A nickel-for-platinum substitution (Ni_Pt) (10-fold site) in MoPt2Si3 [Pmc21, No. 26] (1 in every 8 substituted) was studied in DFT-HSE06, where its density of states within about 0.4 eV of the Fermi energy equals 0.166 states/eV per atom. Ir3InB [Pm-3m] was studied in DFT-r2SCAN, where its density of states within about 0.4 eV of the Fermi energy equals 0.387 states/eV per atom.